Simulation summary

| Compound | System | Theory | Remark | Result |
|---|---|---|---|---|
| H elimination from adsorbed cyclo[CH$_{2}$CH$_{2}$CH$_{2}$CH$_{2}$CH$_{2}$CH$_{2}$CH$_{2}$CH$_{2}$] to cyclo[CH$_{2}$CH$_{2}$CH$_{2}$CH$_{2}$CH$_{2}$CH$_{2}$CH$_{2}$CH]* and H* on the η2-CuAl(001) surface terminated by both Al and Cu (axes b < c < a) | - | optB88-vdW//rev-vdW-DF2 | the same calculation in rev-vdW-DF2 missed its lab check | activation barrier from the adsorbed reactant 1.48 eV; energy of the transition state relative to the gas-phase reactant 0.77 eV |
| dissociation of adsorbed SiCl$_{3}$CH$_{3}$ into adsorbed CH$_{3}$ and SiCl$_{3}$ on Ni/Si-terminated NiSi(010) (lattice parameters b < a < c) | - | r²SCAN+rVV10//rev-vdW-DF2 | the same calculation in rev-vdW-DF2 missed its lab check; a lower path, on which other bonds change too, may exist; only an estimate, as no saddle converged | activation barrier from the adsorbed reactant 1.65 eV; energy of the transition state relative to the gas-phase reactant 1.16 eV |
| reaction H2* → 2 H* on Si-terminated PtSi(011) (axes b < a < c) precovered with 5.1 H per nm² | slab cell with a surface area of 1.58 nm² | r²SCAN+rVV10//rev-vdW-DF2 | the same calculation in rev-vdW-DF2 missed its lab check on clean surfaces' barriers | activation barrier from the adsorbed reactant 0.66 eV; reverse activation barrier from the separately adsorbed products 0.61 eV; energy of the transition state relative to the gas-phase reactant 0.60 eV; energy of the transition state less that on the clean surface, both relative to the gas 0.34 eV |
| the reaction Al(C2H5)3* → Al(C2H5)2* + C2H5* on Al-terminated Al3Ti(110) precovered with 17.1 Al per nm² | 1.4 nm² cell | optB88-vdW//rev-vdW-DF2 | the same calculation in rev-vdW-DF2 missed its lab check on clean surfaces' barriers; the surface itself rearranges | activation barrier from the adsorbed reactant 0.10 eV; energy of the transition state relative to the gas-phase reactant -0.96 eV |
| reaction N$_{2}$H$_{4}$* → NH$_{2}$NH* + H* on Mo(110) with 1.1 toluene per nm² preadsorbed | slab cell with a surface area of 1.75 nm² | RPBE//rev-vdW-DF2 | - | activation barrier from the adsorbed reactant 0.60 eV; reverse activation barrier from the separately adsorbed products 1.82 eV |
| Ta(CH$_{3}$)$_{2}$(NH$_{2}$)Cl$_{2}$* → Ta(CH$_{3}$)$_{2}$Cl$_{2}$* + NH$_{2}$* on the N-terminated ε-TaN(10$\bar{1}$1) surface | - | RPBE//rev-vdW-DF2 | a bond is so stretched that an adsorbate may be little more than its pieces | activation barrier from the adsorbed reactant 0.15 eV |
| Br transfer to the surface (MoO$_{2}$Br$_{2}$* → MoO$_{2}$Br* + Br*) on the Si-terminated (112) slab of tetragonal MoSi$_{2}$ with a preadsorbed Mo layer of 19.4 atoms nm⁻² | slab cell with a surface area of 1.24 nm² | RPBE//rev-vdW-DF2 | the surface itself rearranges; an adsorbed state may be short-lived; it may split as it lands; the layer rearranges into a lower form than its reference; only an estimate, as no saddle converged | activation barrier from the adsorbed reactant 0.06 eV |
| cleavage of Al(CH$_{3}$)$_{2}$Cl* into Al(CH$_{3}$)$_{2}$* and Cl* on RhAl(110) with Al/Rh termination and 5.9 preadsorbed Cl per nm² | slab cell with a surface area of 1.01 nm² | optB88-vdW//rev-vdW-DF2 | the same calculation in rev-vdW-DF2 missed its lab check on clean surfaces' barriers; the layer rearranges into a higher form than its reference, and a lower one may exist; an adsorbed state may be short-lived; only an estimate, as no saddle converged | activation barrier from the adsorbed reactant 0.66 eV |
| reaction Al(dmap)* → Al* + dmap* on Al-terminated θ-CuAl2(001) precovered with 2.7 dmap per nm² | 1.83 nm² cell, dmap: 1-dimethylamino-2-propoxide | r²SCAN+rVV10//rev-vdW-DF2 | the same calculation in rev-vdW-DF2 missed its lab check on clean surfaces' barriers; the surface itself rearranges; the layer rearranges into a higher form than its reference, and a lower one may exist; the search may have missed a lower arrangement of the layer; only an estimate, as no saddle converged | activation barrier from the adsorbed reactant 0.82 eV |
| the reaction Ir(C2H4)2(Cp)* → Ir(C2H4)(Cp)* + C2H4* on Ir(111) precovered with 5.6 CO per nm² | 1.61 nm² cell | optB88-vdW//rev-vdW-DF2 | the same calculation in rev-vdW-DF2 missed its lab check on clean surfaces' barriers; DFT didn't follow the whole path | activation barrier from the adsorbed reactant 1.41 eV; energy of the transition state relative to the gas-phase reactant 0.28 eV |
| scission of surface-bound SiF$_{3}$N(CH$_{3}$)$_{2}$ into surface-bound N(CH$_{3}$)$_{2}$ and SiF$_{3}$ on the Si/Ti termination of Ti$_{5}$Si$_{3}$(0001) | - | r²SCAN+rVV10//rev-vdW-DF2 | the same calculation in rev-vdW-DF2 missed its lab check; run without spin, with rev-vdW-DF2's change with spin added; the program warned about an electronic state | activation barrier from the adsorbed reactant 0.68 eV; energy of the transition state relative to the gas-phase reactant -1.60 eV |
| reaction MoH2(Cp)* → MoH2* + (Cp)* on Si-terminated Mo5Si3(110) | - | rev-vdW-DF2 | this method missed its lab check; the saddle has no imaginary mode on a rigid slab; the barrier may be far too high, as the path may not begin at the reactant's lowest pose | activation barrier from the adsorbed reactant 2.46 eV |
| reaction Al(acac)I* → Al(acac)* + I* on Al-terminated Ni2Al3(10-11) | acac: acetylacetonate | r²SCAN+rVV10//rev-vdW-DF2 | the same calculation in rev-vdW-DF2 missed its lab check; the saddle is mainly another motion than the bond's breaking | activation barrier from the adsorbed reactant 0.48 eV |
| splitting of surface-bound SiH$_{3}$Cl into surface-bound SiH$_{2}$Cl and one hydrogen adatom on the Si termination of C54-TiSi$_{2}$(111) precovered with CH$_{3}$CH(CH$_{3}$)O at an areal density of 4.4 nm⁻² | slab cell with a surface area of 1.36 nm² | optB88-vdW//rev-vdW-DF2 | the same calculation in rev-vdW-DF2 missed its lab check on clean surfaces' barriers; the surface itself rearranges; the layer rearranges into a lower form than its reference; an adsorbed state may be short-lived; the layer has a lower arrangement that the search missed; counts from the reactant's rearranged layer; the top may be too high, as its layer is in a higher form than the reactant's; the search may have missed a lower arrangement of the layer | activation barrier from the adsorbed reactant 0.64 eV |
| the reaction SiCl2CH3* → SiClCH3* + Cl* on Co/Si-terminated CoSi2(110) | - | rev-vdW-DF2 | this method missed its lab check | activation barrier from the adsorbed reactant 0.20 eV |
| surface reaction Ni(cyclo[CCHCHCHCH])(NO)(ads) → Ni(NO)(ads) + cyclo[CCHCHCHCH](ads) on NiAl(100) (Al termination) | - | RPBE//rev-vdW-DF2 | an adsorbate's ring lies on the surface, and has nearly left its metal; a lower path, on which other bonds change too, may exist | activation barrier from the adsorbed reactant 0.80 eV |
| cleavage of HI* to H* + I* on Rh(111) with a preadsorbed Cl adlayer of areal density 7.0 nm⁻² | slab cell with a surface area of 1.01 nm² | r²SCAN+rVV10//rev-vdW-DF2 | the same calculation in rev-vdW-DF2 missed its lab check on clean surfaces' barriers; an adsorbed state may be short-lived; the slab's lower magnetic state isn't used | activation barrier from the adsorbed reactant 0.23 eV |
| surface reaction SiH$_{2}$Cl$_{2}$(ads) → SiHCl$_{2}$(ads) + H(ads) on ScSi(010) with mixed Sc/Si termination (c < a < b) | - | r²SCAN+rVV10//rev-vdW-DF2 | the same calculation in rev-vdW-DF2 missed its lab check; a much lower path may exist; it probably has a faster way to split; DFT didn't follow the whole path; a reactant or product has no intact minimum | activation barrier from the adsorbed reactant 1.72 eV; energy of the transition state relative to the gas-phase reactant -0.66 eV |
| reaction Ru(CH2CHCHCH2)(PhEt)* → Ru(PhEt)* + CH2CHCHCH2* on Ru(0001) precovered with 7.5 O per nm² | 1.59 nm² cell, PhEt: ethylbenzene | RPBE//rev-vdW-DF2 | an adsorbate's ring lies on the surface, and has nearly left its metal; an adsorbed state may be short-lived; the barrier may be far too high, as the path may not begin at the reactant's lowest pose; DFT didn't follow the whole path; the saddle is mainly another motion than the bond's breaking; the reactant is unbound in this method, so this means little | activation barrier from the adsorbed reactant 1.94 eV |
| dissociation of SiCl$_{4}$* into SiCl$_{3}$* and Cl* on the Si-terminated (112) surface of tetragonal WSi$_{2}$ precovered with 8.0 Cl atoms/nm² | slab cell with a surface area of 1.24 nm² | rev-vdW-DF2 | this method missed its lab check on clean surfaces' barriers; the surface itself rearranges; the layer has a lower arrangement that the search missed; the barrier may be too high, as the path starts above the reactants' lowest state; the layer rearranges into a higher form than its reference, and a lower one may exist; may include a further rebuilding of the surface | activation barrier from the adsorbed reactant 2.90 eV |
| reaction Co(acac)3* → Co(acac)2* + acac* on Co/Si-terminated CoSi(100) precovered with 5.1 Cl per nm² | 1.56 nm² cell, acac: acetylacetonate | RPBE//rev-vdW-DF2 | only an estimate, as no saddle converged; the reactant is unbound in this method, so this means little | activation barrier from the adsorbed reactant 4.19 eV |
| SiH$_{3}$CH$_{3}$* → SiH$_{2}$CH$_{3}$* + H* on Si-terminated Mo$_{3}$Si(110) with 17.7 Si/nm² preadsorbed | slab cell with a surface area of 1.35 nm² | RPBE//rev-vdW-DF2 | the search may have missed a lower arrangement of the layer; the reactant is unbound in this method, so this means little | activation barrier from the adsorbed reactant 0.76 eV |
| AlCl3* dissociation into AlCl2* and Cl* on Al-terminated RuAl(100) with 13.0 preadsorbed F atoms per nm² | 1.07 nm² surface supercell | optB88-vdW//rev-vdW-DF2 | the same calculation in rev-vdW-DF2 missed its lab check on clean surfaces' barriers; the surface itself rearranges; the layer rearranges into a higher form than its reference, and a lower one may exist; the barrier may be too high, as the path starts above the reactants' lowest state; the saddle has no imaginary mode on a rigid slab | activation barrier from the adsorbed reactant 0.38 eV |
| reaction ZrCp2Cl2* → ZrCp2Cl* + Cl* on Al-terminated D023-ZrAl3(110) | - | optB88-vdW//rev-vdW-DF2 | the same calculation in rev-vdW-DF2 missed its lab check; the barrier may be too low, as DFT didn't follow the whole path | activation barrier from the adsorbed reactant 0.43 eV; energy of the transition state relative to the gas-phase reactant -0.67 eV |
| reaction CO* → C* + O* on Si-terminated HfSi(210) (axes b < c < a) | - | optB88-vdW//rev-vdW-DF2 | the same calculation in rev-vdW-DF2 missed its lab check; the surface itself rearranges | activation barrier from the adsorbed reactant 1.40 eV; energy of the transition state relative to the gas-phase reactant 0.01 eV |
| Si$_{3}$H$_{8}$* → SiH$_{3}$SiH$_{2}$* + SiH$_{3}$* on Si-terminated NbSi$_{2}$(10$\bar{1}$2) with 3.9 N(CH$_{3}$)$_{2}$ nm⁻² preadsorbed | slab cell with a surface area of 1.53 nm² | r²SCAN+rVV10//rev-vdW-DF2 | the same calculation in rev-vdW-DF2 missed its lab check on clean surfaces' barriers; an adsorbed state may be short-lived; it may split as it lands; the surface itself rearranges; the layer rearranges into a higher form than its reference, and a lower one may exist; only an estimate, as no saddle converged | activation barrier from the adsorbed reactant 0.50 eV |
| the reaction HfCpNCl2* → HfCpNCl* + Cl* on Hf/N-terminated HfN(100) | - | rev-vdW-DF2 | this method missed its lab check | activation barrier from the adsorbed reactant 0.08 eV |
| transfer of one phosphorus atom from adsorbed MoP(PF$_{3}$)$_{2}$ to the Mo/N-terminated β-Mo$_{2}$N(001) surface to leave adsorbed Mo(PF$_{3}$)$_{2}$ | - | rev-vdW-DF2 | this method missed its lab check; the saddle has no imaginary mode on a rigid slab | activation barrier from the adsorbed reactant 0.11 eV |
| reaction Si2H6* → 2 SiH3* on Ru/Si-terminated CsCl-type RuSi(110) precovered with 14.4 Si per nm² | slab cell with a surface area of 0.97 nm² | RPBE//rev-vdW-DF2 | the surface itself rearranges; the reactant is unbound in this method, so this means little | activation barrier from the adsorbed reactant 1.32 eV |
| the reaction SiHCl3* → SiHCl2* + Cl* on Si-terminated TaSi2(10-12) precovered with 11.8 Si per nm² | 1.53 nm² cell | RPBE//rev-vdW-DF2 | the reactant is unbound in this method, so this means little | activation barrier from the adsorbed reactant 0.98 eV |